Computed values

At the DFT-r2SCAN level, Cu impurity at the Sigma 11 (113) symmetric tilt boundary about [1-10] in fcc Ir (Γ = 1/0.86 atoms/nm²) (remark: this method missed its lab check) shows a segregation energy at the most stable site, relative to a substitutional site in bulk Ir (negative = favorable segregation) of -0.23 eV.